DFT results

Fe7GaAl4(10-10) surface in P-3m1, no. 164, 7.0 Å thin film
functional: r2SCAN meta-GGA
remark: doubtful: the cells may differ in a second way, such as a distortion that only some of them made, so their differences needn't come from the stated change
average DOS within approximately ±0.2 eV of the Fermi level: 0.505 states/eV per atom
spin polarization near EF: -33.82 %
largest on-site spin moment: 2.846 μB

VIr2Al8(001) surface in Immm, no. 71, 5.5 Å thin film
functional: DFT (PBEsol)
average DOS within approximately ±0.2 eV of the Fermi level: 0.663 states/eV per atom

Ir3PtAl4 in P4/mmm, no. 123
functional: r2SCAN meta-GGA
average DOS within approximately ±0.2 eV of the Fermi level: 0.178 states/eV per atom

Ca3Ag2Zn(100) surface in Cmmm, no. 65, 12.8 Å thin film
functional: v2-sregTM
average DOS within approximately ±0.2 eV of the Fermi level: 0.838 states/eV per atom

Ti2Ni(110) surface in I4/mmm, no. 139, 12.6 Å thin film
functional: HSE06 hybrid DFT
average DOS within approximately ±0.2 eV of the Fermi level: 0.542 states/eV per atom

Ti5Rh4Pd(101) surface in P4/mmm, no. 123, 11.5 Å thin film
functional: DFT (PBEsol)
average DOS within approximately ±0.2 eV of the Fermi level: 1.002 states/eV per atom

YPtSn in P-62m, (10-10) surface, 19.3 Å film
functional: DFT (PBEsol)
average DOS within approximately ±0.2 eV of the Fermi level: 0.462 states/eV per atom

CaLaCo4Ge4(101) surface in P4/mmm, no. 123, 3.7 Å thin film
functional: DFT (PBEsol)
remark: doubtful
average DOS within approximately ±0.2 eV of the Fermi level: 0.679 states/eV per atom

ZrTa8Nb2, (001) film, about 7 Å thick (on the ordered crystal's own axes), with Hf for the outermost Ta
functional: r2SCAN meta-GGA
average DOS within approximately ±0.2 eV of the Fermi level: 1.112 states/eV per atom

AgCu3Ni2Sn2(11-20) surface in R-3m, no. 166, 4.3 Å thin film
functional: DFT (PBEsol)
remark: doubtful
average DOS within approximately ±0.2 eV of the Fermi level: 0.506 states/eV per atom

Ir3Cu2 in R-3m, no. 166
functional: DFT (PBEsol)
average DOS within approximately ±0.2 eV of the Fermi level: 0.931 states/eV per atom
VRH shear modulus G: 131.1 GPa
Young's modulus E in the Hill approximation: 341.4 GPa
C11: 540.3 GPa
C12: 200.2 GPa
C13: 166.5 GPa

RuRhNi2 in I-4m2, (100) surface, 7.2 Å film
functional: HSE12s
average DOS within approximately ±0.2 eV of the Fermi level: 0.773 states/eV per atom

YbHg2, (11-20) film, about 10 Å thick
functional: TASK
remark: doubtful
average DOS within approximately ±0.2 eV of the Fermi level: 0.676 states/eV per atom

Ta3W in R-3m, no. 166
functional: HSE06 hybrid DFT
average DOS within approximately ±0.2 eV of the Fermi level: 0.829 states/eV per atom
average vF: 6.845 10⁵ m/s

Ba8Ca in I4/mmm, no. 139
functional: DFT (PBEsol)
average DOS within approximately ±0.2 eV of the Fermi level: 1.648 states/eV per atom
C11: 21.02 GPa
C12: -2.30 GPa
C13: 7.84 GPa
C33: 11.86 GPa
C44: 9.99 GPa

NiCu4Al5(110) surface in P4/mmm, no. 123, 8.3 Å thin film
functional: r2SCAN meta-GGA
average DOS within approximately ±0.2 eV of the Fermi level: 0.273 states/eV per atom

PtSTe in P21/m, no. 11
functional: HSE12+SOC
average DOS within approximately ±0.2 eV of the Fermi level: 0.149 states/eV per atom

CaLaZnIn(110) surface in F-43m, no. 216, 10.7 Å thin film
functional: DFT-LDA
remark: doubtful
average DOS within approximately ±0.2 eV of the Fermi level: 0.706 states/eV per atom

Zr3NbN3(001) surface in Cmcm, no. 63, 11.5 Å thin film
functional: HSE06 hybrid DFT
average DOS within approximately ±0.2 eV of the Fermi level: 0.425 states/eV per atom

YCu2As2(11-20) surface in P-3m1, no. 164, 8.1 Å thin film
functional: HSE06 hybrid DFT
average DOS within approximately ±0.2 eV of the Fermi level: 0.364 states/eV per atom

Ag8As(100) surface in I4/mmm, no. 139, 8.7 Å thin film
functional: HSE06 hybrid DFT
average DOS within approximately ±0.2 eV of the Fermi level: 0.302 states/eV per atom

Ba3Ag2Sn2, (001) film, about 8 Å thick (on the ordered crystal's own axes)
functional: HSEsol
average DOS within approximately ±0.2 eV of the Fermi level: 0.621 states/eV per atom

Hf2NiCu3Al2(11-20) surface in P3m1, no. 156, 4.1 Å thin film
functional: vdW-DF
average DOS within approximately ±0.2 eV of the Fermi level: 0.710 states/eV per atom

La3Co(001) surface in Pnma, no. 62, 6.5 Å thin film
functional: HSE06 hybrid DFT
average DOS within approximately ±0.2 eV of the Fermi level: 0.865 states/eV per atom